Computed values

[DFT-HSE06] B4 OZn, substitutional sulfur on the oxygen site (SO), charge +1, spin 1/2, about C1 symmetry, nucleus: Zn with 3 O at 1.95 to 1.96 Å and 1 S at 2.27 Å, 2.27 Å from the atom with the most spin (remark: this charge is never the stable one; not fully relaxed; probably depends on the cell's size; sensitive to the k-mesh): ⁶⁷Zn quadrupolar coupling constant C_Q = 15.4 MHz, η_Q = 0.34, ∫(ρ↑ − ρ↓) dV over the atom's Voronoi cell = 0.004 electrons, s-projected spin magnetization within the atom's PAW sphere = -0.003 electrons, atomic p spin population ρ_p (PAW sphere) = -0.002 electrons, d-orbital spin population in the atom's PAW sphere = 0.009 electrons
[HSE06 on r²SCAN+rVV10 geometries] layered hexagonal (held flat) AlN with Mg on 25% of the cation sites and Zr on 25% of the cation sites, with the dopants confined to every second basal plane, no applied stress or strain, modeled with an Al₂₄Mg₁₂Zr₁₂N₄₈ cell (remark: not checked against measurements): relative energy with respect to the wurtzite phase = 57.3 meV per formula unit
[PBEsol ΔSCF on r²SCAN+rVV10 geometries] aminated monoclinic HfO₂(001) with 3.8 × 10¹⁴ cm⁻² bridging NH₂ and 3.8 × 10¹⁴ cm⁻² bridging OH, O atom (bonded to H and C, and to Hf of the surface; accepting an H bond from N, donating an H bond to O) of intact adsorbed MeOH, adsorption density 0.95 nm⁻² (remark: its lab check passed, but had no case like this; the surface is metastable, as it has a lower form): O 1s binding energy (referenced to the vacuum level of the adsorbate-free surface, calibrated to one measured line) = 538.14 eV, O 1s BE shift from the substrate signal = 3.32 eV
[DFT-HSE06] zinc-blende AsB, substitutional iron on the boron site (FeB), total spin moment of 5 μB in the 0 charge state and 4 μB in the -1 charge state (remark: the spin is unsure; such values missed their lab check): relaxation energy in charge state 0, from the equilibrium geometry of charge state -1 = 0.04 eV, Huang–Rhys factor S for relaxation in charge state 0 from the geometry of charge state -1 = 1.1, effective mode energy in charge state 0, one-dimensional 0/-1 configuration coordinate = 36 meV, relaxation energy in charge state -1, from the equilibrium geometry of charge state 0 = 0.04 eV, Huang–Rhys factor S for relaxation in charge state -1 from the geometry of charge state 0 = 1.1, effective mode energy in charge state -1, one-dimensional 0/-1 configuration coordinate = 36 meV
[DFT-r2SCAN] amorphous ternary oxide containing gallium and zinc in a mole ratio of 1 to 1, O atom (bonded to 1 Ga and 2 Zn; to 1 Ga and 3 Zn without the defect; 2.36 Å from the defect) at interstitial H (charge +1; as a hydroxyl; nearest metals Ga at 2.4 Å, Zn at 2.6 Å, Ga at 2.7 Å, Zn at 2.9 Å and Ga at 3.1 Å) (remark: such values missed their lab check; a learned potential made the glass): ¹⁷O quadrupolar coupling constant C_Q = 4.84 MHz, asymmetry parameter η of the electric field gradient tensor = 0.75
[r²SCAN on HSE06 geometries] tetragonal O₃SrTi, substitutional molybdenum on the titanium site (MoTi), charge 0, spin 1, about C4h symmetry, nucleus: Ti with 6 O at 1.93 to 2.00 Å, 3.93 Å from the atom with the most spin, mean of 4 alike (remark: hardly checked against measurements for such a metal; some of the distortion may be the host's own; the orbital term is left out, and may be large; in a test radical the isotropic part was over 25% off the all-electron value): A_dip(⁴⁷Ti) (A∥ = A_iso + 2A_dip) = 0.37 MHz
[DFT-HSE06] β-Ga₂O₃ (C2/m), substitutional magnesium on the gallium site (MgGa), at the 4i position with 6 O nearest neighbours at 2.00 Å on average: Δr(Mg) from the lattice site, q = +1 = 0.11 angstrom
[r²SCAN+rVV10] ZrSSe (S-Zr-Se from the bottom) on ZrS₂ at an upper-layer sliding of 7/12 of the long cell diagonal from AbC CaB stacking, sites lettered from the bottom, anions upper-case, strained to a shared lattice, AbC AbC at 1/3 (remark: not checked against measurements): stacking energy relative to AbC AbC = 24.91 meV per unit cell, spacing of the atomic planes bounding the van der Waals gap = 3.160 angstrom, potential step (top vacuum minus bottom vacuum) = -52.7 mV